HISS run on amorphous indium zinc oxide (1:3 In:Zn) with one O replaced by F, oxygen position formerly bound to zinc at 1.95, 1.99 and 2.04 Å and indium at 2.08 Å, Fermi level at the bottom of the conduction band, relative to half a molecule each of F2 and O2 (remark: a learned potential made the glass; not checked against measurements; one site in one model; may include the glass's own relaxation) finished: formation energy (charge +1) = -0.58 eV